PBEsol gives a sheet of SnSb2S2Te2 (remark: doubtful) an electron affinity (EA) of 4.14 eV.
PBE gives a sheet of HfSeTe an electron affinity (EA) of 4.78 eV.
LDA gives a sheet of CdF2 (+3% biaxial strain in its plane) an electron affinity (EA) of 4.99 eV.
PBEsol gives a sheet of GaS an electron affinity (EA) of 3.80 eV.
PBE gives a sheet of Bi2Te3 an electron affinity (EA) of 4.11 eV.
RPBE gives a sheet of CoTiO2Br2 (remark: doubtful) an electron affinity (EA) of 5.67 eV.
PBEsol predicts that a sheet of NbS2Cl2 has an electron affinity (EA) of 3.96 eV.
r2SCAN+rVV10 predicts that a sheet of Pt3S3Te2Se (isotropic in-plane strain of -1%) (remark: doubtful) has an electron affinity (EA) of 3.96 eV.
r2SCAN gives a sheet of germanium dibromide an electron affinity (EA) of 4.07 eV.
RPBE gives a sheet of SnSb2Se2Te2 (+3.2% uniaxial strain along a shortest lattice vector) (remark: doubtful) an electron affinity (EA) of 4.49 eV.
HSE06 gives a sheet of ordered AlTe0.25Se0.5S0.25 (remark: doubtful) an electron affinity (EA) of 3.73 eV.
revPBE+D3(BJ) gives a sheet of Bi5SbSeTe8 (isotropic in-plane strain of -2%) an electron affinity (EA) of 4.16 eV.